DFT results

compound  system  theory  remark  infrared intensity (per cell, summed over both in-plane directions) [km/mol]
aminated monoclinic HfO₂(001) bearing 3.8 μ-NH₂ and 3.8 μ-OH per nm²  band of the rock of NH2 bonded to two Hf (3 modes per cell) at the reacting site before the step N-H* + HfCl4 → N-HfCl3* + HCl, 1.1 nm² cell  DFT (PBEsol)  not checked against measurements; rough, from few k-points  87